one-shot HSE06 on r2SCAN+rVV10 orbitals and geometries run on unsupported 6-cation-layer HfO₂ (-111) slab cleaved from the monoclinic P21/c phase, bare, doped with 2 Sm for Hf and 1 O vacancy per 44 Å² cell, dopants in the second cation layer (remark: not checked against measurements) finished: solution energy (taking up bixbyite Sm2O3 and giving off monoclinic HfO2) = 0.494 eV per Sm